At the DFT (r2SCAN) level, W_Si-V_Si pair in WSi2 (tungsten disilicide) [I4/mmm] (remark: this method missed its lab check on diffusion in compounds; uses lower magnetic states in which it wasn't relaxed; may not be converged with the cell's size) shows an activation energy for diffusion in the basal plane (formation + migration), stoichiometric crystal at 300 °C of 6.65 eV.